DFT results

## CH3N(CH2)CH3* → CH3N(CH2)CH2* + H* on the Al-terminated NiAl(100) surface
rev-vdW-DF2 results
C-H bond length in the transition state (breaking bond): 1.47 Å
ν_imag of the transition state (magnitude, slab frozen): 1372 1/cm
Bader charge on the adsorbate in the transition state (net): -1.55 e
ZPVE correction to the forward barrier height: -0.20 eV